Calculations on cubic intermetallic Mg3Pd4Tl (space group Im-3m) with r2SCAN yield a calculated band gap of 0.00 eV.
With G0W0 with spin-orbit coupling, we obtain for hexagonal Tl3PO3S (space group P6_3) a calculated band gap of 3.65 eV.
Calculations on tetragonal ThAgPO (space group P4/nmm) with r2SCAN yield a calculated band gap of 0.17 eV.
Calculations on Ba2Be3N3Cl (space group P321) with HSE06 yield a calculated band gap of 0.82 eV.